compound & case & method & remark & electron affinity [eV] \\
\hline
ordered W0.5Mo0.5S2 & nanosheet & r²SCAN & - & 4.22 \\
GeSb2SeTe3 & nanosheet, uniaxially strained by +0.5% along a shortest lattice vector & GGA-PBE & doubtful & 4.72 \\
indium monosulfide (InS) & nanosheet & HSE06@PBE & - & 4.43 \\
tungsten disulphide (WS2) & nanosheet & DFT-LDA & - & 4.01 \\
SnSeTe & nanosheet, biaxial strain ε_∥ = +3.6% & PW91 & doubtful & 5.36 \\
GeBi2STe3 & sheet & r²SCAN & doubtful & 4.84 \\
ordered PbS0.5Se0.5 & nanosheet, biaxial strain ε_∥ = +1% & GGA-PBEsol & doubtful & 3.15 \\
In2PBr & nanosheet, biaxial strain ε_∥ = -1.2% & GGA-PBEsol & - & 5.23 \\
ZrSSe & nanosheet & HSE06@PBE & doubtful & 4.64 \\
SrSnF2I2 & nanosheet & HSE & doubtful & 3.47 \\
MoSeTe & sheet, +0.5% biaxial strain in its plane & HSE & doubtful & 4.19 \\
cadmium zinc chloride Cd2ZnCl6 & nanosheet & PBE+D3(BJ) & - & 3.56 \\
Sb2S3 & sheet & PBE0@PBE & - & 3.61 \\
MoSSe & nanosheet, biaxial strain ε_∥ = +1.2% & HSE06@PBE & - & 3.63 \\
germanium monoselenide (GeSe) & nanosheet & LAK & doubtful & 3.62 \\
calcium chloride (CaCl2) & nanosheet & r2SCAN+D3(BJ) & - & 2.14 \\